With r²SCAN, we obtain for Pd₂NiMn (No. 123) an average QTAIM charge of Mn of 0.89 e, an average QTAIM charge of Ni of 0.08 e and an average QTAIM charge of Pd of -0.49 e.
Calculations on IrSbTe (No. 198) with r²SCAN yield an average QTAIM charge of Ir of -0.62 e, an average QTAIM charge of Sb of 0.57 e and an average QTAIM charge of Te of 0.05 e.
With r²SCAN, we obtain for CoNbSc (No. 12) an average QTAIM charge of Sc of 1.45 e, an average QTAIM charge of Nb of 0.23 e and an average QTAIM charge of Co of -1.69 e.
Calculations on RhCoMnTi (No. 216) with r²SCAN yield an average QTAIM charge of Ti of 1.47 e, an average QTAIM charge of Mn of 0.54 e, an average QTAIM charge of Co of -0.58 e and an average QTAIM charge of Rh of -1.43 e.
Calculations on Y2CuGa (Fm-3m) with r²SCAN yield an average QTAIM charge of Y of 1.53 e, an average QTAIM charge of Cu of -1.27 e and an average QTAIM charge of Ga of -1.80 e.
With r2SCAN+U, we obtain for SnFeLa₂O₆ (No. 148) an average QTAIM charge of La of 2.14 e, an average QTAIM charge of Fe of 1.47 e, an average QTAIM charge of Sn of 2.52 e and an average QTAIM charge of O of -1.38 e.
Calculations on C₁₂H₁₂Cl₄N₂O₄ (No. 15) with r2SCAN+rVV10 yield an average QTAIM charge of C of 0.61 e, an average QTAIM charge of H of 0.07 e, an average QTAIM charge of O of -1.20 e, an average QTAIM charge of N of -1.27 e and an average QTAIM charge of Cl of -0.20 e.
Calculations on Ti₄BN₂ (No. 63) with r²SCAN yield an average QTAIM charge of Ti of 1.44 e, an average QTAIM charge of B of -1.99 e and an average QTAIM charge of N of -1.88 e.